Calculated properties

We ran rigid-ion Morse (force field) on NiGeO3 in R3c (remark: not the ground state) and found that its isotropic shear modulus μ (Hill approximation) is 124.7 GPa, its aggregate Young's modulus Y (VRH) is 318.3 GPa, its C11 is 423.3 GPa, its C12 is 157.7 GPa, its C13 is 142.2 GPa and its C33 is 401.7 GPa.
We ran PBEsol on beta-BeO and found that its isotropic shear modulus μ (Hill approximation) is 128.4 GPa, its aggregate Young's modulus Y (VRH) is 318.5 GPa, its C11 is 330.6 GPa, its C12 is 135.3 GPa and its C13 is 115.3 GPa. Experimentally, BeO (P63mc) has a shear modulus of 162 GPa and a Young's modulus of 400 GPa (ceramic, hot pressed).
We ran PET-MAD-S 1.6 (machine-learned potential) on Tl2PbBr2I2 in C2/m and found that its isotropic shear modulus μ (Hill approximation) is 5.25 GPa, its aggregate Young's modulus Y (VRH) is 14.15 GPa, its frequency of the highest optical mode at Γ in the computed cell is 121.7 1/cm, its Poisson's ratio (Voigt–Reuss–Hill average) is 0.346, its longitudinal wave velocity of the polycrystalline aggregate is 1.899 km/s and its aggregate shear-wave velocity VS is 0.921 km/s.
When TiSi3O8 in P2/m is calculated with PBEsol, the isotropic shear modulus μ (Hill approximation) is 178.1 GPa, the aggregate Young's modulus Y (VRH) is 439.0 GPa, the Poisson's ratio (Voigt–Reuss–Hill average) is 0.233, the longitudinal wave velocity of the polycrystalline aggregate is 10.97 km/s and the aggregate shear-wave velocity VS is 6.476 km/s.
We ran PBEsol on ordered RuAl2.25In0.75 in P2/m and found that its isotropic shear modulus μ (Hill approximation) is 65.95 GPa, its aggregate Young's modulus Y (VRH) is 165.5 GPa, its frequency of the highest optical mode at Γ in the computed cell is 406.0 1/cm, its Poisson's ratio (Voigt–Reuss–Hill average) is 0.255, its longitudinal wave velocity of the polycrystalline aggregate is 5.939 km/s and its aggregate shear-wave velocity VS is 3.407 km/s.
We ran EAM (force field) on Ni4PdPt3 in I4/mmm and found that its isotropic shear modulus μ (Hill approximation) is 56.80 GPa, its aggregate Young's modulus Y (VRH) is 156.3 GPa, its C11 is 294.2 GPa, its C12 is 148.3 GPa, its C13 is 191.1 GPa and its C33 is 236.1 GPa.
When Ti3NbSi2 in Cmmm is calculated with SevenNet-l3i5 (machine-learned potential), the isotropic shear modulus μ (Hill approximation) is 37.49 GPa, the aggregate Young's modulus Y (VRH) is 103.1 GPa, the Poisson's ratio (Voigt–Reuss–Hill average) is 0.375, the longitudinal wave velocity of the polycrystalline aggregate is 6.013 km/s, the aggregate shear-wave velocity VS is 2.689 km/s and the Debye temperature from elastic constants is 361.3 K.
When PbOsF6 in R-3 is calculated with MACE-MPA-0 (machine-learned potential), the isotropic shear modulus μ (Hill approximation) is 8.49 GPa, the aggregate Young's modulus Y (VRH) is 20.33 GPa, the C11 is 22.83 GPa, the C12 is -0.02 GPa, the C13 is 7.67 GPa and the C33 is 27.91 GPa.
We ran AM05 on RbKPdBr2Cl2 in P2/m and found that its isotropic shear modulus μ (Hill approximation) is 7.10 GPa, its aggregate Young's modulus Y (VRH) is 17.82 GPa, its frequency of the highest optical mode at Γ in the computed cell is 322.6 1/cm, its ΔE_mix vs. Pmmm RbKPdBr4 and Pmmm RbKPdCl4 is -0.235 meV/atom, its Poisson's ratio (Voigt–Reuss–Hill average) is 0.255 and its longitudinal wave velocity of the polycrystalline aggregate is 2.565 km/s.
We ran SevenNet-0+D3(BJ) (machine-learned potential) on KRbAsOF5 in Imm2 and found that its isotropic shear modulus μ (Hill approximation) is 8.19 GPa, its aggregate Young's modulus Y (VRH) is 21.53 GPa, its frequency of the highest optical mode at Γ in the computed cell is 841.2 1/cm, its Poisson's ratio (Voigt–Reuss–Hill average) is 0.315, its longitudinal wave velocity of the polycrystalline aggregate is 2.964 km/s and its aggregate shear-wave velocity VS is 1.540 km/s.
When SrCaSn3O8 in Cm is calculated with HSE06, the isotropic shear modulus μ (Hill approximation) is 49.67 GPa, the aggregate Young's modulus Y (VRH) is 130.5 GPa, the frequency of the highest optical mode at Γ in the computed cell is 634.5 1/cm, the ΔE_mix vs. C2/m Ca2Sn3O8 and C2/m Sr2Sn3O8 is 5.362 meV/atom, the Poisson's ratio (Voigt–Reuss–Hill average) is 0.314 and the longitudinal wave velocity of the polycrystalline aggregate is 5.803 km/s.
We ran PET-OMAD-S (machine-learned potential) on ordered RuAl0.25Ga0.75 in Im-3m and found that its isotropic shear modulus μ (Hill approximation) is 92.42 GPa, its aggregate Young's modulus Y (VRH) is 241.4 GPa, its frequency of the highest optical mode at Γ in the computed cell is 321.4 1/cm, its ΔE_mix vs. Pm-3m RuAl and Pm-3m RuGa is -3.296 meV/atom, its Poisson's ratio (Voigt–Reuss–Hill average) is 0.306 and its longitudinal wave velocity of the polycrystalline aggregate is 5.748 km/s.
When Ca2CuN2 in I4/mmm is calculated with PET-MAD-S 1.6 (machine-learned potential), the isotropic shear modulus μ (Hill approximation) is 42.75 GPa, the aggregate Young's modulus Y (VRH) is 110.7 GPa, the C11 is 129.2 GPa, the C12 is 75.96 GPa, the C13 is 46.56 GPa and the C33 is 223.2 GPa.
We ran PBEsol on ZnSiO3 in P-1 and found that its isotropic shear modulus μ (Hill approximation) is 28.14 GPa, its aggregate Young's modulus Y (VRH) is 74.48 GPa, its Poisson's ratio (Voigt–Reuss–Hill average) is 0.323, its longitudinal wave velocity of the polycrystalline aggregate is 5.350 km/s and its aggregate shear-wave velocity VS is 2.734 km/s.
We ran PET-MAD-S 1.6 (machine-learned potential) on CaAuCu4 in F-43m and found that its isotropic shear modulus μ (Hill approximation) is 37.80 GPa, its aggregate Young's modulus Y (VRH) is 99.07 GPa, its C11 is 130.4 GPa, its C12 is 65.57 GPa, its C44 is 41.86 GPa and its Poisson's ratio (Voigt–Reuss–Hill average) is 0.311.
We ran PET-OMat-S+D3(BJ) (machine-learned potential) on Ca2SCl2 in P-3m1 and found that its isotropic shear modulus μ (Hill approximation) is 14.97 GPa, its aggregate Young's modulus Y (VRH) is 37.58 GPa, its C11 is 68.31 GPa, its C12 is 19.96 GPa, its C13 is 14.93 GPa and its C33 is 24.59 GPa.
When Sr3CaAu in Pm-3m is calculated with MACE-MPA-0 (machine-learned potential), the isotropic shear modulus μ (Hill approximation) is 9.47 GPa, the aggregate Young's modulus Y (VRH) is 24.29 GPa, the C11 is 39.48 GPa, the C12 is 8.23 GPa, the C44 is 6.69 GPa and the Poisson's ratio (Voigt–Reuss–Hill average) is 0.283.
When Ca4ZnSe5 in I-4m2 is calculated with SevenNet-l3i5 (machine-learned potential), the isotropic shear modulus μ (Hill approximation) is 7.84 GPa, the aggregate Young's modulus Y (VRH) is 22.00 GPa, the C11 is 49.25 GPa, the C12 is 25.94 GPa, the C13 is 35.48 GPa and the C33 is 46.13 GPa.
When KTl3F4 in Pm is calculated with PET-MAD-S 1.6 (machine-learned potential), the isotropic shear modulus μ (Hill approximation) is 8.37 GPa, the aggregate Young's modulus Y (VRH) is 22.30 GPa, the Poisson's ratio (Voigt–Reuss–Hill average) is 0.333, the longitudinal wave velocity of the polycrystalline aggregate is 2.143 km/s, the aggregate shear-wave velocity VS is 1.074 km/s and the Debye temperature from elastic constants is 130.3 K.
We ran MACE-MPA-0 (machine-learned potential) on RbYTe2 in P-3m1 and found that its isotropic shear modulus μ (Hill approximation) is 14.94 GPa, its aggregate Young's modulus Y (VRH) is 37.38 GPa, its C11 is 48.88 GPa, its C12 is 16.32 GPa, its C13 is 12.22 GPa and its C33 is 46.31 GPa.
We ran MACE-MPA-0 (machine-learned potential) on Zr6C2B in P-31m and found that its isotropic shear modulus μ (Hill approximation) is 46.59 GPa, its aggregate Young's modulus Y (VRH) is 120.9 GPa, its C11 is 222.2 GPa, its C12 is 66.72 GPa, its C13 is 51.65 GPa and its C33 is 138.9 GPa.
When Sc3AuZn3Si2 in P-62m is calculated with PET-MAD-S 1.6 (machine-learned potential), the isotropic shear modulus μ (Hill approximation) is 60.81 GPa, the aggregate Young's modulus Y (VRH) is 151.5 GPa, the C11 is 164.3 GPa, the C12 is 49.42 GPa, the C13 is 74.75 GPa and the C33 is 170.6 GPa.
We ran MACE-MPA-0 (machine-learned potential) on K2SeSO5 in P1 and found that its isotropic shear modulus μ (Hill approximation) is 5.57 GPa, its aggregate Young's modulus Y (VRH) is 14.51 GPa, its Poisson's ratio (Voigt–Reuss–Hill average) is 0.303, its longitudinal wave velocity of the polycrystalline aggregate is 2.893 km/s, its aggregate shear-wave velocity VS is 1.539 km/s and its Debye temperature from elastic constants is 185.2 K.
When ZnWS4 in C2/c is calculated with rVV10, the isotropic shear modulus μ (Hill approximation) is 12.39 GPa, the aggregate Young's modulus Y (VRH) is 33.20 GPa and the Poisson's ratio (Voigt–Reuss–Hill average) is 0.340.